When a F-for-Te substitution in defect chalcopyrite CdAl₂Te₄ (I4̄) is calculated with r2SCAN+rVV10 with HSE06 band edges, the E(+/−) - E_VBM is 1.43 eV and the E_CBM - E(+/−) is 1.14 eV.
When a random alloy of ZnSi0.375Ge0.625N2 (Pna21) is calculated with r2SCAN meta-GGA, the volume is 10.9 A^3/atom.
When a Mg-for-Tm substitution in CsTmZnTe₃ (Cmcm) is calculated with r2SCAN+rVV10 with HSE06 band edges (remark: further charges may be stable), the free-to-bound emission linewidth at 300 K (electron capture in charge state 0) is 0.47 eV.
We ran HSE06 hybrid DFT on the Cd self-interstitial in ordered Mg₀.₅Cd₀.₅Te (P4̄m2) (remark: further charges may be stable) and found that its E(2+/+) - E_VBM is 1.67 eV, its E_CBM - E(2+/+) is 0.70 eV, its E(+/0) - E_VBM is 1.87 eV and its E_CBM - E(+/0) is 0.50 eV.
We ran HSE06 hybrid DFT on an As-for-Si substitution complexed with a S-for-O substitution in α-quartz SiO₂ (P3₂21) and found that its binding energy E_b (E_F = E_v + E_g/2, positive means attraction) is 1.00 eV, its binding energy E_b (n-type limit, E_F = E_c, positive means attraction) is 1.19 eV and its binding energy E_b (neutral defects, positive means attraction) is 1.16 eV.
We ran HSE06 hybrid DFT on a Fe-for-Ga substitution complexed with a Mg-for-Ga substitution in wurtzite GaN (P6₃mc) (remark: shallow levels aren't counted) and found that its highest stable charge state is 0 e and its minimum stable defect charge q is -1 e.
When a (010) slab of Ba₃As₄ (Fdd2) (terminated by BaAs over BaAs₂, from the bulk band edges) is calculated with HSE06 hybrid DFT, the E_vac − E_CBM is 2.45 eV.
We ran r2SCAN+rVV10 on a (001) slab of C₁₂H₂₄MgO₂ (P1̄) (terminated by H over H₂C) and found that its change in distance of the outermost H atoms from the slab midplane on relaxation is 0.14 angstrom.
When a C-for-O substitution in Ba₅Pt₂O₉ (P321) (3f position, fractional coordinates 0.15, 0, 0.5) is calculated with r2SCAN with HSE06 band edges, the number of unpaired electrons per defect of charge +2 is 0.00, the number of unpaired electrons per defect of charge +1 is 1, the number of unpaired electrons per defect of charge 0 is 0.00, the number of unpaired electrons per defect of charge -1 is 1 and the number of unpaired electrons per defect of charge -2 is 0.00.
We ran r2SCAN with HSE06 band edges on a Ti-for-Al substitution in delafossite AgAlO₂ (R3̄m) (remark: further charges may be stable) and found that its E(+/0) - E_VBM is 2.13 eV and its E_CBM - E(+/0) is 0.67 eV.
When a Tm-for-Zn substitution in chalcopyrite-type ZnSiP₂ (at the defect's most favorable μ limit) is calculated with r2SCAN with HSE06 band edges, the formation energy ΔE_f with the Fermi level at the center of the bandgap is 2.07 eV.
When a Mg-for-In substitution in Ca₃InP₃ (Pnma) is calculated with HSE06 hybrid DFT, the E(0/−) - E_VBM is 0.02 eV and the E_CBM - E(0/−) is 1.66 eV.